{"compound": "InGaAl3As5", "space_group": "Cm", "method": "DFT (PBEsol)", "formation energy [eV per atom]": -0.4}
{"compound": "orthorhombic Ti₂PbCaO₅S", "space_group": "Amm2", "method": "SevenNet-0 (machine-learned potential)", "formation energy [eV per atom]": -2.5}